Simulation summary

1. rhombohedral ordered Al$_{0.2}$Sc$_{0.8}$N [R$\bar{3}$m]: PET-OMat-S (machine-learned potential) shear modulus (Hill average) 139.4 GPa, Young's modulus (Hill average) 339.3 GPa, elastic constant C11 397.7 GPa, elastic constant C12 111.8 GPa, elastic constant C13 85.95 GPa, elastic constant C33 432.5 GPa